| compound | symmetry | case | theory | remark | result |
|---|---|---|---|---|---|
| orthorhombic AlIrLa | Pnma | - | optPBE-vdW | doubtful: it includes the strain energy of another functional's geometry | formation energy per atom -0.9 eV atom⁻¹ |
| orthorhombic Al4CuNi3 | Pmmm | neutral antisite nickel on the copper sublattice, periodic cell with 32 atoms | BEEF-vdW | - | density of states N(E) averaged over approximately E_F ± 0.4 eV 0.352 states/eV per atom |
| SnPtS2Te2 | Imm2 | Sb substituting for Te (next to 2 Pt and 1 Sn), 1 in 8 | DFT (r2SCAN) | - | density of states N(E) averaged over approximately E_F ± 0.4 eV 0.221 states/eV per atom |
| tetragonal PdTi4S8 | I-4m2 | (001) slab, t_film = 9.9 Å | r2SCAN+SOC | doubtful: it includes the strain energy of another functional's geometry | surface energy σ 0.4 J/m2 |
| monoclinic PdNiY2Si | Cm | - | hybrid DFT (HSE06) | - | calculated E_gap 0.0 eV |
| orthorhombic ordered In0.5Ga0.5As0.75Sb0.25 | Pmm2 | neutral antisite antimony on the gallium sublattice (next to 2 As and 2 Sb), pure-element reservoirs, 32-atom supercell | DFT (r2SCAN) | - | formation energy E_f 1.7 eV |
| orthorhombic SnZrSe4 | Cmc2_1 | two-dimensional structure, 3 monolayers | rVV10 | - | calculated E_gap 0.5 eV |
| TaNb2Mo3 | Cmmm | (010) surface, 9.2 Å film | DFT (r2SCAN) | - | surface energy σ 2.6 J/m2 |
| ZrTa7C4 | P3m1 | - | DFT (PBEsol) | - | density of states N(E) averaged over approximately E_F ± 0.4 eV 0.448 states/eV per atom; maximum zone-centre vibrational frequency of the computational cell 677.7 cm^-1 |
| tetragonal ordered La4Si0.5Ge2.5 | I-4 | neutral interstitial nitrogen atom, pure-element reservoirs, 28-atom supercell | GAM | doubtful: it includes the strain energy of another functional's geometry | formation energy E_f -0.7 eV |
| MgHgGePbP4 | I-4 | - | MS1 | - | m_e* 0.05 m₀ |
| monoclinic Cu2UBa2Se5 | C2/m | - | DFT (r2SCAN) | - | calculated ε(lowest unoccupied) − ε(highest occupied) 0.523 eV |
| AlB2-type scandium diboride | - | gallium atom occupying a scandium lattice site, dopant: Ga, 5.56% | SOGGA | - | density of states N(E) averaged over approximately E_F ± 0.4 eV 0.277 states/eV per atom |
| orthorhombic Al2GaCuIr2Ti3 | Amm2 | (010) slab, t_film = 12.4 Å | PET-MAD-S 1.6 (machine-learned potential) | - | surface energy σ 2.4 J/m2 |
| tetragonal ordered Rb0.8K0.2F | I4/mmm | (100) slab, t_film = 7.9 Å | hybrid DFT (HSE06) | - | EA 0.7 eV |
| SnRh2Y3 | - | (101)-oriented film, thickness ≈ 10 Å, indices referred to the ordered cell, Ir substituted for the outermost Rh | HSEsol | - | work function Φ 3.2 eV |
| Pt6AgSn | P4/mmm | - | DFT (PBEsol) | - | density of states N(E) averaged over approximately E_F ± 0.4 eV 0.846 states/eV per atom |
| monoclinic Ni2CoAl12 | C2/m | - | PET-OMat-S (machine-learned potential) | - | formation energy per atom -0.2 eV atom⁻¹ |
| Ti2Pd3 | C2/m | - | DFT (r2SCAN) | - | density of states N(E) averaged over approximately E_F ± 0.4 eV 0.789 states/eV per atom |
| trigonal ordered KHgAs0.5Sb0.5 | P3m1 | (11-20) slab, t_film = 9.3 Å | r2SCAN+D4 | - | EA 3.0 eV |
| tetragonal Pd2Pt2Ca2P3 | I-4m2 | (100) slab, t_film = 6.1 Å | DFT (PBEsol) | - | work function Φ 4.2 eV |
| BaPb4Te2S3 | Imm2 | - | DFT (r2SCAN) | - | average volume per atom 31 Å³/atom |
| tetragonal Pd9MnHf2 | P4/mmm | - | DFT (PBEsol) | - | density of states N(E) averaged over approximately E_F ± 0.4 eV 0.494 states/eV per atom; spin polarization near the Fermi level 15.96 %; maximum site-projected spin moment 4.014 Bohr magnetons |
| monoclinic Al5Ir2NiCo2 | Cm | - | hybrid DFT (HSE06) | - | calculated E_gap 0.0 eV |